First-principles data

| compound | space group | case | method | E_form [eV] |
|---|---|---|---|---|
| monoclinic BaAl₂As₂ | P2₁/c | neutral Al vacancy (VAl), 4e (0.44, 0.01, 0.77), Al-rich environment | r2SCAN+rVV10 | 2.18 |
| La5Si2P2 | Cmce | neutral P vacancy, P-rich | r2SCAN+rVV10 | 4.25 |
| Mo3RhB3 | Cmcm | neutral B vacancy, site 8f at 0 0.41 0.61, B-rich | DFT (r2SCAN) | 1.49 |
| monoclinic V₅S₈ | C2/m | neutral vanadium vacancy (Vac_V), lattice site 2a (0 0 0), μ_V at the V-rich limit | DFT (r2SCAN) | 3.50 |